Calculated properties

According to HSE06, N vacancy close to the GaN(0001)/Al2SiO5 interface (4.1 Å into GaN from interface 1, Ga-face GaN (0001) / Al2SiO5, 4-fold Ga coordination) (remark: one site in one model) has a net spin moment of the cell at charge +2 of 1 μ_B, a shortest distance between Ga atoms on opposite sides of the vacancy, charge state +2 of 3.44 angstrom and a peak single-atom spin from Hirshfeld population analysis, on Ga, in the +2 charge state of 0.17 μ_B.

According to HSE06//r2SCAN+rVV10, the removal of one surface atom as GeF(g) on Cl-capped Ge(100)-(2×1) dimer surface, one Cl per dimer atom, after F substitution of 1.6 Cl per square nanometre (1.28 nm² supercell) (remark: not checked against measurements; an upper bound) has a removal energy of the most easily removed site found, with surface species providing any ligands of 4.38 eV.